Simulation summary

H₂* + F* → HF* + H* on Ir(111) (7.8 F/nm² precoverage), 1.03 nm² cell by rev-vdW-DF2 (remark: this method missed its lab check on clean surfaces' barriers; an adsorbed state may be short-lived) -> activation energy E_a (reference: reactants adsorbed separately) 0.12 eV
cyclo[CCH(O)CHCHCH](ads) + O(ads) → cyclo[CCCH(O)CHCH](ads) + OH(ads) on Ru(101̄5) by RPBE//rev-vdW-DF2 -> activation energy E_a (reference: reactants adsorbed separately) 1.71 eV
HCOOH + O → HCOO + OH reaction with all species adsorbed on W(110) by rev-vdW-DF2 (remark: this method missed its lab check) -> activation energy E_a (reference: reactants adsorbed separately) 0.41 eV
reaction Al(CH3CH(CH2)CH3)2* + TiCpCl3* → Al(CH3CH(CH2)CH3)2Cl* + TiCpCl2* on Al-terminated γ-TiAl(110) by RPBE//rev-vdW-DF2 (remark: may include the slab's own magnetism; only an estimate, as no saddle converged) -> activation energy E_a (reference: reactants adsorbed separately) 0.92 eV
CH₃CO + O → CH₂CO + OH reaction with all species adsorbed on Mo(110) by optB88-vdW//rev-vdW-DF2 (remark: the same calculation in rev-vdW-DF2 missed its lab check) -> activation energy E_a (reference: reactants adsorbed separately) 1.47 eV
the reaction CoCl2* + H* → CoCl* + HCl* on Al/Co-terminated CoAl(110) by RPBE//rev-vdW-DF2 (remark: the program warned about an electronic state) -> activation energy E_a (reference: reactants adsorbed separately) 1.59 eV
the reaction Al(CH3)2Cl2* + TaCl4* → Ta(CH3)Cl4* + Al(CH3)Cl2* on Al-terminated Al3Ta(110) by RPBE//rev-vdW-DF2 (remark: the program warned about an electronic state; the saddle is only one stage's, and another may be higher; DFT didn't follow the whole path; further bonds break past the saddle) -> activation energy E_a (reference: reactants adsorbed separately) 2.53 eV
the reaction Si3H8* + Cl* → SiH3SiH2SiH2* + HCl* on Si-terminated MnP-type RhSi(011) (axes b < a < c) by optB88-vdW//rev-vdW-DF2 (remark: the same calculation in rev-vdW-DF2 missed its lab check; only an estimate, as no saddle converged) -> activation energy E_a (reference: reactants adsorbed separately) 1.20 eV
formation of 2 OH* from H₂O* and O* on the Cu(111) facet by rev-vdW-DF2 (remark: this method missed its lab check; a lower minimum lies just before the saddle; the top lies below the separated reactants or products) -> activation energy E_a (reference: reactants adsorbed separately) -0.06 eV
cyclo[CCHCH(O)CHCHCH](ads) + O(ads) → cyclo[CCCH(O)CHCHCH](ads) + OH(ads) on Rh(211) by optB88-vdW//rev-vdW-DF2 (remark: the same calculation in rev-vdW-DF2 missed its lab check) -> activation energy E_a (reference: reactants adsorbed separately) 1.18 eV
SiH₄* + I* -> SiH₃* + HI* step on the Si-terminated NbSi₂(101̄2) slab by optB88-vdW//rev-vdW-DF2 (remark: the same calculation in rev-vdW-DF2 missed its lab check; a lower path, on which other bonds change too, may exist) -> activation energy E_a (reference: reactants adsorbed separately) 1.61 eV
reaction MoO2Cl2* + SiCl3* → MoO2Cl* + SiCl4* on Si-terminated hexagonal MoSi2(10-11) by r²SCAN+rVV10//rev-vdW-DF2 (remark: the same calculation in rev-vdW-DF2 missed its lab check; the surface itself rearranges; close to its periodic image, so may depend on the cell's size; only an estimate, as no saddle converged; further bonds break past the saddle) -> activation energy E_a (reference: reactants adsorbed separately) 0.99 eV
the reaction TiBr4* + SiCl3* → TiBr3* + SiBrCl3* on Si-terminated C49-TiSi2(021) (axes a < c < b) by r²SCAN+rVV10//rev-vdW-DF2 (remark: the same calculation in rev-vdW-DF2 missed its lab check; the path may rise further; only an estimate, as no saddle converged; further bonds break past the saddle; the top lies below the separated reactants or products) -> activation energy E_a (reference: reactants adsorbed separately) -0.05 eV
step in which adsorbed H₂O and adsorbed I react to give adsorbed HI and adsorbed OH on Al/Sc-terminated Al₃Sc(111) by r²SCAN+rVV10//rev-vdW-DF2 (remark: the same calculation in rev-vdW-DF2 missed its lab check) -> activation energy E_a (reference: reactants adsorbed separately) 1.02 eV
CH₃CH₂OH + Cl → CH₃CH₂O + HCl reaction with all species adsorbed on Co(0001) by RPBE//rev-vdW-DF2 -> activation energy E_a (reference: reactants adsorbed separately) 1.21 eV
the reaction Ir(CH3)F5* + H* → IrF5* + CH4* on Al/Ir-terminated IrAl(110) by optB88-vdW//rev-vdW-DF2 (remark: the same calculation in rev-vdW-DF2 missed its lab check; only an estimate, as no saddle converged) -> activation energy E_a (reference: reactants adsorbed separately) 1.17 eV